Computed values

Compound; Symmetry; System; Theory; Remark; Result; measured
Rb3In2Sb3; Cmcm; -; r2SCAN+rVV10; -; "shear modulus G 13 GPa; elastic modulus 32 GPa"; -
Be2Ge2As3P; C2; (110)-oriented surface; r2SCAN meta-GGA; -; surface energy per unit area 1.0 J/m^2; -
h-Fe3O4; Cmcm; -; r2SCAN+U; -; magnetic moment per atom 0.0 μB/atom; Fe3O4 (Fd-3m): saturation moment per atom 0.6 μB (0 K)
Fe5Ga3Ge2; P4/mmm; (101)-oriented surface; r2SCAN meta-GGA; perhaps lowered by a distortion; surface energy per unit area 1.0 J/m^2; -